r²SCAN+U run on Fe2 In2 O7 in Fd3̄m, #227 finished: density of states at the Fermi level = 0.15 per eV per atom
r2SCAN meta-GGA run on Mo1 Ti1 in Amm2, #38 finished: density of states at the Fermi level = 0.95 per eV per atom